{"formula": "CaBiO2(NO3)", "sg": "Imm2", "xc": "r2SCAN+rVV10", "hole effective mass along b [mₑ]": 3.3, "hole effective mass along the a axis [mₑ]": 3.8, "hole mass parallel to the c-axis [mₑ]": 19}